Computed values

AsGa5N2P2 (space group Cm) / PBE+D3(BJ) (remark: doubtful: it includes the strain energy of another functional's geometry) / energy relative to the composition-weighted average of Ga5P4As and Ga5N4As in their Cm forms 73.95 meV per atom